Calculated properties

[HSE06 ΔSCF on r2SCAN geometries] InGaZnO4 [P2/m], W on In's site next to Zn on Ga's site, Ga and Zn ordered in rows, charge +2, on the In site with 6 O at 2.15 to 2.21 Å, atom: O with 1 W at 1.84 Å, 1 Zn at 2.16 Å and 1 In at 2.30 Å, 1.8 Å from the defect (remark: such values missed their lab check): O 1s XPS chemical shift vs. the equivalent site in the defect-free crystal = 1.31 eV, ΔEB(O 1s) relative to the perfect-crystal O site average = 1.21 eV
[LAK ΔSCF on r2SCAN geometries] amorphous In-Zn-O with In:Zn = 1:3, O atom (neighbours Zn at 1.95 Å (which has 4 O), Zn at 1.97 Å (4 O), In at 2.17 Å (6 O), In at 2.19 Å (5 O); 2.5 Å from the defect) at interstitial H (charge -1; as H on metal; nearest metals Zn at 1.8 Å, Zn at 1.9 Å, In at 2.1 Å, Zn at 2.9 Å and Zn at 3.0 Å) (remark: not checked against measurements; a learned potential made the glass; usually not the lowest form at this charge; without the cell's charged background, about 0.2 eV higher per unit of positive charge): core-electron binding energy shift ΔCEBE of O 1s from the O mean in the defect-free film = -0.40 eV
[PBEsol ΔSCF on r2SCAN geometries] cubic In2O3, In vacancy adjacent to an interstitial H atom (V_In–H_i), charge -2, on the In site with 6 O at 2.13 to 2.23 Å, atom: O with 3 In at 2.05 to 2.12 Å, 2.4 Å from the defect (remark: such values missed their lab check): O 1s core-level shift (CLS) referenced to the ideal bulk crystal = -1.39 eV
[HSE06 ΔSCF] a-Al2O3/a-SiO2 stack, O atom (bonded to 2 Si at 1.67 to 1.81 Å and 1 Al at 1.89 Å; 4.6 Å from the defect's centre; 0.5 Å into the amorphous Al2O3 from the interface) at an O vacancy (charge +2; 1.7 Å into the amorphous SiO2 from the interface) in a stack (remark: atoms' shifts narrowly missed their lab check; one small model of the interface; atoms move off their sites; not converged with the cell's size): O 1s core-level shift with respect to the mean binding energy in the interior of a-Al2O3 without the defect = 3.28 eV
[RPBE ΔSCF on r2SCAN+rVV10 geometries] clean (111) surface of rhodium, O atom (in CHO2; bonded to H and C) of reacted HCOOH (split into CHO2 (on Rh) and H (on Rh)), coverage = 1.01/nm2 (remark: not checked against measurements; other products may be lower): O 1s BE shift (adsorbate-free surface WF added, ref. O bound to H and C in HCOOH gas) = -2.85 eV
[r2SCAN ΔSCF on HSE06+D3(BJ) geometries] a-HfO2/1L-WS2 heterostructure, O atom (bonded to 1 H at 0.97 Å and 1 Hf at 1.93 Å with an angle of 124°; 1.4 Å into the amorphous HfO2 from the interface) in a stack (remark: atoms' shifts narrowly missed their lab check; one small model of the interface): O 1s XPS peak shift towards higher binding energy from the average position inside the amorphous HfO2 = 0.14 eV
[HSE06 ΔSCF on r2SCAN geometries] amorphous Ga2O3, O atom (neighbours Ga at 1.88 Å (which has 4 O), Ga at 1.89 Å (4 O), Ga at 1.95 Å (5 O); 1.97 Å from the defect) at an O vacancy (charge +2; the missing O was bonded to 2 Ga; nearest metals Ga at 2.4 Å, Ga at 2.7 Å, Ga at 3.0 Å, Ga at 3.3 Å and Ga at 3.5 Å) (remark: not checked against measurements; a learned potential made the glass; without the cell's charged background, about 0.2 eV higher per unit of positive charge): core-electron binding energy shift ΔCEBE of O 1s from the O mean in the defect-free film = 0.76 eV
[HSE06 ΔSCF on r2SCAN geometries] amorphous InGaZnO_x (In/Ga/Zn molar ratio 3/1/1), O atom (neighbours Ga at 1.86 Å (which has 4 O), In at 2.14 Å (6 O), In at 2.19 Å (6 O), In at 2.39 Å (4 O); 3.27 Å from the defect) at an O vacancy holding one H (charge -1; as H on metal; the missing O was bonded to 2 In and 2 Zn; nearest metals Zn at 2.0 Å, In at 2.3 Å, In at 2.4 Å, Ga at 2.5 Å and Zn at 2.6 Å) (remark: not checked against measurements; a learned potential made the glass; it may ionize in a larger cell; metals trap two of the electrons, and in HSE06 such forms are almost never as stable as charge +1; without the cell's charged background, about 0.2 eV higher per unit of positive charge): core-electron binding energy shift ΔCEBE of O 1s from the O mean in the defect-free film = 0.32 eV